{"compound": "Cd5S4Te", "space_group": "R3m", "method": "DFT (PBEsol)", "cell parameter a [Å]": 4.212, "c-axis lattice parameter [Å]": 51.84, "volumetric mass density [g/cm3]": 5.116, "nearest-neighbor distance averaged over all atoms [Å]": 2.550}
{"compound": "Al2Cu", "space_group": "P-3m1", "system": "-1.2% biaxial strain in the (0001) plane", "method": "DFT (PBEsol)", "near-Fermi-level density of states (DOS, window half-width ≈ 0.2 eV) [states/eV per atom]": 0.225, "average Fermi velocity [10⁵ m/s]": 10.79}